First-principles data

Q: What does r²SCAN give for K₂PtTe₂ [Cmc2₁]?
A: The enthalpy of formation is -0.95 eV per atom.

Task: estimate the r²SCAN+rVV10 result for Hg₅Se₄Te [R-3m] (remark: doubtful: it includes the strain energy of another functional's geometry).
Answer: enthalpy of formation -0.11 eV per atom

Task: estimate the optPBE-vdW result for Ag2GeO3 [P212121].
Answer: enthalpy of formation -1.00 eV per atom

Q: What does LDA give for Ag2As [P4/nmm] (remark: doubtful: it includes the strain energy of another functional's geometry)?
A: The enthalpy of formation is 0.16 eV per atom.

Task: estimate the AM05 result for RhPt₃ [Pmmm].
Answer: enthalpy of formation -0.01 eV per atom

Q: What does PBEsol give for NaSrRhF6 [P312]?
A: The enthalpy of formation is -2.63 eV per atom.

Q: What does r²SCAN give for BeAl₂Te₂Se₂ [P1]?
A: The enthalpy of formation is -0.74 eV per atom.

Q: What does r²SCAN give for RbCa₄P₂As [P4/mmm]?
A: The enthalpy of formation is -1.06 eV per atom.

Task: estimate the LDA result for Cs₆Ag₃AuI₂ [I4mm] (remark: doubtful: it includes the strain energy of another functional's geometry).
Answer: enthalpy of formation -0.51 eV per atom

Q: What does MS2 give for CsRbO [F-43m]?
A: The enthalpy of formation is -0.91 eV per atom.

Task: estimate the rVV10 result for TiSnPt₂Se₈ [P2/m].
Answer: enthalpy of formation -0.48 eV per atom

Task: estimate the optB88-vdW result for BaCa₂LaCu [P4/mmm] (remark: doubtful: it includes the strain energy of another functional's geometry).
Answer: enthalpy of formation -0.01 eV per atom

Q: What does r²SCAN+rVV10+SOC give for Sn₂Cd₂SeTe₃ [R3m] (remark: doubtful: it includes the strain energy of another functional's geometry)?
A: The enthalpy of formation is -0.37 eV per atom.

Q: What does SevenNet-l3i5 (machine-learned potential) give for FeGaGe [F-43m]?
A: The enthalpy of formation is -0.04 eV per atom.

Q: What does HSE06 give for Ti2AgAl3 [Cmmm]?
A: The enthalpy of formation is -0.36 eV per atom.

Q: What does PBEsol give for CsCa2InCl6 [R3]?
A: The enthalpy of formation is -2.07 eV per atom.

Task: estimate the r²SCAN+D3(BJ)-ATM result for Bi3SbO2S4 [Cm] (remark: doubtful: it includes the strain energy of another functional's geometry).
Answer: enthalpy of formation -0.75 eV per atom

Q: What does r²SCAN+rVV10 give for Al2Ni3In [R-3m]?
A: The enthalpy of formation is -0.10 eV per atom.

Task: estimate the r²SCAN+rVV10 result for W₃Si₂Ge₄ [C2].
Answer: enthalpy of formation 0.06 eV per atom

Task: estimate the N12 result for K₂Mg₂AsSb [P4mm].
Answer: enthalpy of formation -0.46 eV per atom

Task: estimate the MACE-MPA-0 (machine-learned potential) result for Hf₂ZrVN₄ [Pmmm].
Answer: enthalpy of formation -1.59 eV per atom

Task: estimate the r²SCAN result for HfRhPtAu [Pmmm].
Answer: enthalpy of formation -0.87 eV per atom

Q: What does RPA@r²SCAN give for AlBP₂ [P3m1]?
A: The enthalpy of formation is -0.36 eV per atom.

Task: estimate the HSE06 result for Ta₂Ni [Fmmm].
Answer: enthalpy of formation -0.06 eV per atom